DFT results

Q: What does BEEF-vdW give for Li substituting for Pd in MgPd2Ag [P4/mmm] (1 in 16)?
A: The ΔE_sub is 0.0 eV.

Task: estimate the DFT (PBEsol) result for Sb substituting for Nb in NbIr [P4/mmm] (1 in 16).
Answer: ΔE_sub 0.9 eV

Q: What does HSE06 hybrid DFT give for a tellurium-for-tin substitution in cubic antiperovskite Ba3OSn (1 in 7)?
A: The ΔE_sub is -1.0 eV.

Q: What does DFT (PBEsol) give for Ni substituting for Pd in BaCa3Pd [I4mm] (1 in 5)?
A: The ΔE_sub is 1.3 eV.

Q: What does r²SCAN+rVV10 give for an iron-for-platinum substitution in Ag3Pt [Pm-3m] (1 in 8) (remark: doubtful: the run may have ended in a false, metastable or unconverged electronic or spin state)?
A: The ΔE_sub is 1.4 eV.

Task: estimate the r²SCAN+SOC result for a hafnium-for-lanthanum substitution in Ge2LaRu2Sr [P4mm] (1 in 4) (remark: doubtful: it includes the strain energy of another functional's geometry).
Answer: ΔE_sub 1.0 eV

Task: estimate the r²SCAN+SOC result for an indium-for-iridium substitution in CoGe4Ir [P4/mmm] (1 in 4) (remark: doubtful: it includes the strain energy of another functional's geometry).
Answer: ΔE_sub 2.0 eV

Q: What does BEEF-vdW give for Ti substituting for Hf in Ca3HfPd4 [P4/mmm] (1 in 4)?
A: The ΔE_sub is 0.6 eV.

Task: estimate the SOGGA result for a scandium-for-copper substitution (site 1 of 2) in kesterite-type Cu2Se4SnZn (1 in 10) (remark: doubtful: it includes the strain energy of another functional's geometry).
Answer: ΔE_sub -1.5 eV

Task: estimate the r2SCAN meta-GGA result for an antimony-for-platinum substitution (next to 3 Pt and 3 Te) in Pt2Te3 [R-3m] (1 in 16) (remark: doubtful: it includes the strain energy of another functional's geometry).
Answer: ΔE_sub 1.4 eV

Q: What does r2SCAN meta-GGA give for Ge substituting for Si in Fe2Al3Si [Fd-3m] (1 in 4)?
A: The ΔE_sub is 1.1 eV.

Q: What does r2SCAN meta-GGA give for a molybdenum-for-palladium substitution in L12 Pd3Sn [Pm-3m] (1 in 24)?
A: The ΔE_sub is 2.1 eV.

Q: What does HSE06 hybrid DFT give for a strontium-for-lanthanum substitution (next to 6 La, 2 Mg and 6 Zn) in La4MgZn3 [Pmmm] (1 in 16)?
A: The ΔE_sub is 0.5 eV.

Q: What does DFT-LDA give for an antimony-for-bismuth substitution (site 2 of 2) in BaBiO3 [P-1] (1 in 6) (remark: doubtful: it includes the strain energy of another functional's geometry)?
A: The ΔE_sub is -2.3 eV.

Task: estimate the optB88-vdW result for a tungsten-for-niobium substitution (site 1 of 3) in Nb7Ti [I4/mmm] (1 in 28) (remark: doubtful: it includes the strain energy of another functional's geometry).
Answer: ΔE_sub 0.0 eV

Task: estimate the PET-OMat-S (machine-learned potential) result for an antimony-for-germanium substitution in As2Ge2Te5 [P-3m1] (1 in 8) (remark: doubtful: it includes the strain energy of another functional's geometry).
Answer: ΔE_sub 0.2 eV